Calculated properties

natively oxidized Cu (modeled by Cu₂O(100), 5.6 μ-OH/nm²) vs SiOCH (modeled by methylated a-SiO₂, 2.8 Si-CH₃/nm², 1.4 OH/nm²), initial uptake of bis(ethylcyclopentadienyl)ruthenium after the inhibitor butylphosphonic acid (100 Pa; a layer with a one-molecule gap in each cell wherever it stays, which leaves SiOCH with none), precursor partial pressure 10 Pa / transition-state theory on HSE06-D3(BJ)//r²SCAN+rVV10 (no better than guessing on published processes) (remark: r2SCAN+rVV10 missed its lab check on sticking probabilities; first steps on ideal surfaces, not a film's selectivity; one patch of a glass that a learned potential made; the limits are for a further step that takes 1 s or no time; the slab may have a lower form; this approach missed its lab check on selectivity; uptake on SiOCH may be too high; uptake on oxidised Cu is rough) / lower limit of log10 of the uptake rate on oxidised Cu over that on SiOCH (150 °C) -20.3 / upper limit of log10 of the uptake rate on oxidised Cu over that on SiOCH (150 °C) -17.0